First-principles data

Au3Sn3Sb (P21/m) by DFT (r2SCAN) => principal component of the electric field gradient at the antimony site 14.1 ×10²¹ V/m², asymmetry parameter of the electric field gradient at Sb 0.61, absolute value of the nuclear quadrupole coupling constant of antimony 185 MHz, highest-frequency Sb NQR line 52.3 MHz
Mn2Co4Zn2C (I4/mmm) by DFT (r2SCAN) => principal component of the electric field gradient at the manganese site -6.09 ×10²¹ V/m², asymmetry parameter of the electric field gradient at Mn 0.00, absolute value of the nuclear quadrupole coupling constant of manganese 48.6 MHz, highest-frequency Mn NQR line 14.6 MHz, principal component of the electric field gradient at the cobalt site -4.94 ×10²¹ V/m², asymmetry parameter of the electric field gradient at Co 0.61